vacant N site near the boundary between SiO2 and GaN(1-100), 1.8 Å inside the GaN layer from interface no. 2, 4-fold Ga coordination
functional: TASK
remark: one site in one model; a metastable level in HSE06; the defect moves or rebonds away from this site; its rebonding leaves an atom further out short of a bond; not converged with the cell's size; a charge may be bound only by the small cell; the same calculation in HSE06 missed its lab check
transition level above valence band of GaN (+3/+2): 1.44 eV